Computed values

Si, antimony-carbon pair (Sb_{Si}–C_{Si}), charge 0, spin 1/2, about C3v symmetry, nucleus: Si with 3 Si at 2.34 Å and 1 Sb at 2.57 Å, 4.32 Å from the atom with the most spin, mean of 3 alike
functional: PBEsol on HSE06 geometries
∫(ρ↑ − ρ↓) dV over the atom's Voronoi cell: 0.045 electrons

zinc-blende Si0.5Ge0.5 (F-43m, cubic), hydrogen-vacancy pair (H_{i}–V_{Si}), an ordered alloy, charge -2, spin 1/2, about Cs symmetry, nucleus: Ge with 3 Si at 2.41 to 2.47 Å and 1 H at 2.69 Å, with the most spin, mean of 2 alike
functional: PBEsol on HSE06 geometries
∫(ρ↑ − ρ↓) dV over the atom's Voronoi cell: 0.143 electrons

GaP, hydrogen interstitial defect, charge 0, spin 1/2, about C3v symmetry, nucleus: P with 4 Ga at 2.35 to 2.36 Å, 4.52 Å from the atom with the most spin, mean of 6 alike
functional: DD-PBE0 on HSE06 geometries
remark: this charge is never the stable one
∫(ρ↑ − ρ↓) dV over the atom's Voronoi cell: 0.007 electrons

beta-Si3N4, vacancy-titanium pair (V_{N}–Ti_{Si}), charge 0, spin 1/2, on the N site with 3 Si at a mean 1.73 Å, about Cs symmetry, nucleus: Si with 4 N at 1.70 to 1.75 Å, 2.96 Å from the atom with the most spin, mean of 2 alike
functional: DD-PBE0 on HSE06 geometries
∫(ρ↑ − ρ↓) dV over the atom's Voronoi cell: 0.003 electrons

4H-SiC, oxygen-boron pair (O_{i}–B_{C}), 4H polytype, charge +2, spin 1/2, on the quasi-cubic site of C, about Cs symmetry, nucleus: Si with 4 C at 1.85 to 1.89 Å, 4.46 Å from the atom with the most spin, mean of 2 alike
functional: PBEsol on HSE06 geometries
∫(ρ↑ − ρ↓) dV over the atom's Voronoi cell: 0.011 electrons

MgO (Fm-3m), C on O's site, charge -1, spin 1/2, about D3d symmetry, nucleus: C with 6 Mg at 2.11 Å, part of the defect and with the most spin
functional: r2SCAN on HSE06 geometries
∫(ρ↑ − ρ↓) dV over the atom's Voronoi cell: 0.702 electrons

m-HfO2, nitrogen interstitial defect, charge +2, spin 1/2, about C1 symmetry, nucleus: Hf with 7 O at 2.06 to 2.27 Å and 1 N at 2.40 Å, 2.4 Å from the atom with the most spin
functional: r2SCAN on HSE06 geometries
∫(ρ↑ − ρ↓) dV over the atom's Voronoi cell: -0.008 electrons

baddeleyite (ZrO2), fluorine substituting for oxygen, charge 0, spin 1/2, on the O site with 3 Zr at a mean 2.09 Å, about C1 symmetry, nucleus: Zr with 6 O at 2.09 to 2.29 Å and 1 F at 2.22 Å, with the most spin
functional: DD-PBE0 on HSE06 geometries
∫(ρ↑ − ρ↓) dV over the atom's Voronoi cell: 0.323 electrons

alpha-quartz SiO2 (P3221), Sb on Si's site, charge 0, spin 1/2, about C1 symmetry, nucleus: Si with 4 O at 1.61 to 1.62 Å, 3.34 Å from the atom with the most spin
functional: HSE06
∫(ρ↑ − ρ↓) dV over the atom's Voronoi cell: 0.003 electrons
s-projected spin magnetization within the atom's PAW sphere: 0.002 electrons
integrated p spin density inside the atomic PAW sphere: 0.002 electrons
d-orbital spin population in the atom's PAW sphere: 0.001 electrons

alpha-Al2O3 (R-3c), F on O's site next to interstitial H, charge -1, spin 1/2, about C1 symmetry, nucleus: F with 2 Al at 1.82 to 1.95 Å and 1 H at 2.00 Å, part of the defect, 2.87 Å from the atom with the most spin
functional: r2SCAN on HSE06 geometries
remark: this charge is never the stable one
∫(ρ↑ − ρ↓) dV over the atom's Voronoi cell: 0.071 electrons

GaAs, nitrogen interstitial defect, charge 0, spin 1/2, about C2v symmetry, nucleus: Ga with 1 N at 1.92 Å and 3 As at 2.42 to 2.56 Å, 3.01 Å from the atom with the most spin, mean of 2 alike
functional: HSE06
∫(ρ↑ − ρ↓) dV over the atom's Voronoi cell: 0.013 electrons
s-projected spin magnetization within the atom's PAW sphere: 0.009 electrons
integrated p spin density inside the atomic PAW sphere: 0.007 electrons
d-orbital spin population in the atom's PAW sphere: 0.008 electrons

C (Fd-3m), Mg on C's site, charge +1, spin 3/2, about Td symmetry, nucleus: C with 4 C at 1.52 to 1.55 Å, 2.31 Å from the atom with the most spin, mean of 12 alike
functional: r2SCAN on HSE06 geometries
∫(ρ↑ − ρ↓) dV over the atom's Voronoi cell: 0.042 electrons

sinoite (Si2N2O), nitrogen on the oxygen site, charge 0, spin 1/2, about Cs symmetry, nucleus: Si with 1 O at 1.62 Å and 3 N at 1.72 Å, 4.17 Å from the atom with the most spin, mean of 2 alike
functional: DD-PBE0 on HSE06 geometries
∫(ρ↑ − ρ↓) dV over the atom's Voronoi cell: 0.003 electrons

InGaZnO4 (P2/m), interstitial F next to interstitial F, Ga and Zn ordered in rows, charge -1, spin 1/2, about Cs symmetry, nucleus: In with 6 O at 2.14 to 2.24 Å, 3.12 Å from the atom with the most spin
functional: PBEsol on HSE06 geometries
remark: this charge is never the stable one
∫(ρ↑ − ρ↓) dV over the atom's Voronoi cell: -0.002 electrons

GaN, iron substituting for gallium, charge 0, spin 5/2, about C3v symmetry, nucleus: Ga with 4 N at 1.94 to 1.95 Å, 3.19 Å from the atom with the most spin, mean of 6 alike
functional: DD-PBE0 on HSE06 geometries
∫(ρ↑ − ρ↓) dV over the atom's Voronoi cell: 0.010 electrons

Ge, divacancy (V_{Ge}–V_{Ge}), at the measured lattice, charge -3, spin 1/2, about C1 symmetry, nucleus: Ge with 3 Ge at 2.48 to 2.52 Å, 3.29 Å from the atom with the most spin
functional: r2SCAN on HSE06 geometries
remark: probably depends on the cell's size; sensitive to the k-mesh
∫(ρ↑ − ρ↓) dV over the atom's Voronoi cell: 0.098 electrons